DFT results

We ran r2SCAN on NiRu₄Al₅ in P4/m, no. 83 and found that its mean energy of a set of vacancies is 1.99 eV. When La2CuGa3 in P6/mmm is calculated with r2SCAN, the mean energy of a set of vacancies is 1.82 eV. We ran r²SCAN+rVV10 on YScGe₂ in Amm2, no. 38 and found that its mean energy of a set of vacancies is 1.82 eV. We ran r2SCAN on Nb₂Fe₂CoSi in Cmcm, no. 63 and found that its mean energy of a set of vacancies is 2.50 eV. When Nb₂Ni₃Si in P4₃32, no. 212 is calculated with r2SCAN, the mean energy of a set of vacancies is 2.36 eV. When Mn3Ge5 in P-4n2 is calculated with r2SCAN, the mean energy of a set of vacancies is 0.69 eV. When Sr53Sn27 in F-43m is calculated with r2SCAN, the mean energy of a set of vacancies is 1.57 eV. When L12 hafnium trialuminide is calculated with r2SCAN, the mean energy of a set of vacancies is 0.65 eV. When Zr₃Cu₃GeSi₂ in Fmmm, no. 69 is calculated with r2SCAN, the mean energy of a set of vacancies is 2.39 eV. When Sc₂WAl₃ in Cmcm, no. 63 is calculated with r2SCAN, the mean energy of a set of vacancies is 2.46 eV. We ran r2SCAN on Zr₂Ni₂Cu₅ in C2/m, no. 12 and found that its mean energy of a set of vacancies is 1.61 eV. We ran r2SCAN on thorium digermanide in Cmcm, no. 63 and found that its mean energy of a set of vacancies is 1.71 eV.